Computed values

| compound | symmetry | system | functional | remark | result |
|---|---|---|---|---|---|
| InGaZnO$_{4}$ in the amorphous phase | - | Ga atom (bonded to 5 O; to 6 O without the defect; 2.36 Å from the defect) at an O vacancy (charge 0; the missing O was bonded to 2 In and 2 Ga; nearest metals In at 1.6 Å, Ga at 2.0 Å, Ga at 2.4 Å, In at 2.6 Å and Zn at 2.9 Å) | HSE06 on r2SCAN geometries | such values missed their lab check; a learned potential made the glass | ⁷¹Ga C_Q 14.7 MHz |
| N_O near the a-Al$_{2}$O$_{3}$/a-InGaZnO$_{4}$ interface | - | in the amorphous InGaZnO$_{4}$, 0.2 Å away from interface 1 | DFT-r2SCAN | one site in one model; a metastable level in HSE06; the glass itself may hold the carrier; the same calculation in HSE06 missed its lab check | defect level (+1/0) above E$_{V}$ of a-InGaZnO$_{4}$ 0.92 eV; defect level (0/-1) above E$_{V}$ of a-InGaZnO$_{4}$ 1.37 eV |
| MeSO3H adsorbed on amorphous HfO2 with 6.7 OH per nm² | - | coverage 0.84 per nm², reacted: split into CH3SO3 (on Hf) and H (on O), 1 O-H bond opened | HSE06-D3//r2SCAN+rVV10 | not checked against measurements; one small patch, and a learned potential made the glass; other products may be lower | reaction energy for chemisorption from the gas, with reaction at the surface (negative = exothermic) -2.37 eV |
| N$_{2}$ as a molecular interstitial in an amorphous In$_{2}$O$_{3}$ matrix | - | void-adjacent site where it sits as molecular N$_{2}$ in charge state 0, neither N bonded to a metal, E$_{F}$ at the CBM, relative to N$_{2}$ gas | DD-PBE0 | a learned potential made the glass; not checked against measurements; without dispersion; one site in one model | E$_{f}$ (q = 0) 1.10 eV |
| In-Zn-O in the amorphous phase (In:Zn at. ratio 5:1) | - | O atom (neighbours Zn at 1.95 Å (which has 4 O), In at 2.06 Å (5 O), In at 2.13 Å (6 O)), defect-free, melt-quenched sample 2 | r2SCAN ΔSCF | not checked against measurements; a learned potential made the glass | O 1s core-level binding energy shift relative to the O average in the defect-free film -0.64 eV |
| SiO$_{2}$ glass of ordinary density modelled by the bond-switching method | - | one H2O molecule, saddle point at a single cell's diffusion bottleneck, in an Si8O8 ring, centered 1.98 Å from the closest atom of the guest-free glass, closest contact d(H–O) = 1.60 Å | r2SCAN+rVV10 | the glass is a bond-switching model | rigid-host harmonic frequency ω of guest mode 7 (in descending order of frequency) 370 1/cm; rigid-host harmonic frequency ω of guest mode 8 (in descending order of frequency) 240 1/cm |
| Si$_{32}$P$_{4}$O$_{74}$ model of phosphosilicate glass with one phosphorus atom per eight silicon atoms | - | one Ne atom, diffusion bottleneck of a single cell, in an Si5P1O6 ring, centered 2.13 Å from the closest atom of the guest-free glass, closest contact d(Ne–O) = 2.40 Å | transition-state theory on r2SCAN+rVV10 | not checked against measurements; the glass is a bond-switching model; uncertain by an order of magnitude or more; a real film may be far more permeable | decadic logarithm of the gas permeability coefficient in mol·m⁻¹·s⁻¹·Pa⁻¹ for that cell at infinite dilution and 25 °C -22.7; decadic logarithm of the gas permeability coefficient in mol·m⁻¹·s⁻¹·Pa⁻¹ for that cell at infinite dilution and 200 °C -19.5; decadic logarithm of the gas permeability coefficient in mol·m⁻¹·s⁻¹·Pa⁻¹ for that cell at infinite dilution and 400 °C -17.8; decadic logarithm of the gas permeability coefficient in mol·m⁻¹·s⁻¹·Pa⁻¹ for that cell at infinite dilution and 900 °C -16.1 |
| β-Ga$_{2}$O$_{3}$ | C2/m, no. 12 | diffusion of interstitial Ni, path: the lowest for long-range travel along one line, charge +2 | DFT-r2SCAN | a rival form or path lies close; the supercell may bias an open shell's anisotropy; not checked against measurements | dE_m/dε for in-plane biaxial strain, (001) plane (ε > 0 in tension) -73 meV/%; strain derivative of the migration barrier for uniaxial stress along [100] (tensile strain positive) -43 meV/% |
| GaN (P63mc) with O on 6.25% of the N sites (2.7×10²¹ cm⁻³) | - | periodic array of neutral dopants, at the undoped r2SCAN lattice, no spin-orbit coupling | HSE06 on r2SCAN geometries | not checked against measurements | ratio of doped to pristine band group velocity at the Fermi level, with supercell folding corrected for 1.1; spectral weight of the unfolded band at the Fermi surface 78 %; O contribution to the band at the Fermi level 9.7 %; fraction of the band on the replaced host atom prior to doping, at the Fermi surface 4.1 % |
| Te-alloyed polar Pca2₁ Hf$_{0.5}$Zr$_{0.5}$O$_{2}$ with Te on 12.5% of cation sites | - | fully relaxed (zero stress), one Hf$_{14}$Zr$_{14}$Te$_{4}$O$_{64}$ SQS realization, single ferroelectric domain, Voigt axes 1 ∥ long lattice vector and 3 ∥ P counted from fluorite | DFT-HSE06 | not checked against measurements | elastic constant C$_{44}$ 92 GPa; elastic constant C$_{55}$ 88 GPa; elastic constant C$_{66}$ 91 GPa |
| gas-phase dissociative electron attachment e⁻ + SnMe2(OH) → SnMe(OH) + CH3⁻ | - | - | PBE0-D3(BJ)//ωB97X-D3(BJ) | not checked against measurements | thermochemical reaction threshold ΔE(0 K) 1.37 eV |
| C2/m β-Ga$_{2}$O$_{3}$ with 2.5% Mo substitution on the Ga sublattice (9.5×10²⁰ dopants/cm³) | - | periodic neutral impurity centers, 6 O in the first coordination shell, pristine r2SCAN lattice vectors, non-SOC calculation | TASK on r2SCAN geometries | not checked against measurements | calculated mean energy of the lowest majority-spin Mo d level in the gap (above the valence band edge) 2.48 eV; calculated bottom of the lowest majority-spin Mo d level in the gap (above the valence band edge) 2.47 eV; calculated top of the lowest majority-spin Mo d level in the gap (above the valence band edge) 2.49 eV; filling of the lowest majority-spin Mo d level in the gap 100 %; share on Mo of the lowest majority-spin Mo d level in the gap 82 % |
| Ge | - | substitutional Ir dopant (Ir$_\text{Ge}$), net spin moment: 1 μB for charge 0, 0 μB for charge -1 | DFT-HSE06 | the spin is unsure | offset ΔQ of the potential energy curve minima for charge states 0 and -1 3.76 amu^½ Å; largest shift in atomic position between the relaxed 0 and -1 charge states 0.15 Å |
| bare (0001) face of ruthenium | - | reaction [C4H9O3P]H* + HfCp(NMe2)3 → [C4H9O3P]Hf(C5H5)(NMe2)2* + HNMe2 (HfCp(NMe2)3 = (cyclopentadienyl)tris(dimethylamido)hafnium) at a full inhibitor layer of butylphosphonic acid (bound by BuPO3H2 → PC4H10O3* + ½ H2; 5.7 per nm²), less one molecule per cell,, surface cell area 1.57 nm², p = 10 Pa | transition-state theory on rev-vdW-DF2//r2SCAN+rVV10 | not checked against measurements; a spectator ligand has slipped on or left its metal; an unconfirmed saddle; the reference layer relaxed to a lower form; the separated products may be too high; with estimated vibrations | lg(r$_{net}$ / s⁻¹) per site, competing pathways excluded, T = 150 °C -28.5; lg(r$_{net}$ / s⁻¹) per site, competing pathways excluded, T = 250 °C -24.4; lg(r$_{net}$ / s⁻¹) per site, competing pathways excluded, T = 350 °C -21.6 |
| corundum (Al$_{2}$O$_{3}$) | - | diffusion of interstitial In, path: the lowest for long-range travel along one line, charge +1 | DFT-HSE06 | a rival form or path lies close; not checked against measurements | lowest eigenvalue of the saddle-point elastic dipole tensor relative to the orientation-averaged ground state (positive for lattice expansion) -12.9 eV; second-largest eigenvalue of the migration dipole tensor P$_{sad}$ − ⟨P$_{gs}$⟩, ground state averaged over its orientations, positive sign for dilation 4.3 eV; largest principal value of the saddle-point elastic dipole tensor relative to the orientationally averaged ground-state dipole tensor (positive for lattice expansion) 22.6 eV |
| the reaction HCOOH* → HCOO* + H* on Mo(110) precovered with 10.7 F per nm² | - | 1.12 nm² cell | rev-vdW-DF2 | this method missed its lab check on clean surfaces' barriers; the layer has a lower arrangement that the search missed; the barrier may be too high, as the path starts above the reactants' lowest state; any barrier to entering the layer is left out | apparent activation energy relative to the gas-phase reactant -0.58 eV |
| SiH on Ir(111) | - | - | rev-vdW-DF2 | - | nearest surface Ir distance from adsorbate Si 2.34 Å; Si–H bond distance in the adsorbate 1.50 Å |
| BaPtSi | P213 | r2SCAN structure | r2SCAN with spin–orbit coupling | - | average carrier speed at the Fermi level 4.91 ×10⁵ m/s |
| cluster of 5 Pd atoms on adsorbate-free tetragonal W$_{2}$N(001) isostructural with β-Mo$_{2}$N | - | lowest total energy among the structures sampled, no cluster-surface reaction | r2SCAN+rVV10 | this method missed its lab check; the slab's magnetism may be an artefact; the surface is metastable, as it has a lower form | energy gain per atom on clustering of isolated adatoms (positive if clustering is favourable) 0.01 eV; mean adsorption energy per atom relative to free atoms (positive = exothermic) 4.82 eV |
| hexagonal CdSe | - | F at the Se position (F$_\text{Se}$), μ$_{i}$ = μ$_{i}$(pure element) for every species | rev-vdW-DF2 with HSE06 band edges | not checked against measurements | formation energy ΔE$_{f}$ with the Fermi level at the center of the bandgap -1.78 eV; equilibrium charge state for a mid-gap Fermi level 1 e |
| adsorbed SiHN(CH$_{3}$)$_{2}$ on the silicon-terminated (210) surface of HfSi (indexed with b < c < a) | - | - | optB88-vdW//rev-vdW-DF2 | the same calculation in rev-vdW-DF2 missed its lab check | formation energy w.r.t. CH$_{4}$(g) + NH$_{3}$(g) + SiH$_{4}$(g) + H$_{2}$(g) 0.11 eV |
| amorphous MoO3 with 4.1 OH per nm² (a model of molybdenum's native oxide) | - | reaction O-H* + Mo(cht)(CO)3 → O-Mo(CO)3(cht·H)* (Mo(cht)(CO)3 = tricarbonyl(cycloheptatriene)molybdenum), 1.46 nm² cell | r2SCAN+rVV10 | this method missed its lab check on barriers; its electronic state is in doubt; one patch of a glass that a learned potential made | transition-state energy relative to the separated reactants 0.89 eV |
| dissociative attachment of a free electron to NiOF (gas phase, products NiO⁻ and F) | - | - | r2SCAN-D4//ωB97X-D3(BJ) | not checked against measurements; a ground state's spin is unsure | thermochemical reaction threshold ΔE(0 K) 3.23 eV |
| Cu(111) (clean surface) | - | ordered monolayer of the carboxylic acid C5H10O2 (R-COOH → RCOO* + ½ H2, R = butyl), packing density 3.64 molecules/nm², 1 per supercell | BEEF-vdW on rev-vdW-DF2 geometries | not checked against measurements | energy of reaction per attached molecule starting from the unfunctionalised substrate and the gas (negative if downhill) -0.61 eV; work function of the bare surface 4.99 eV |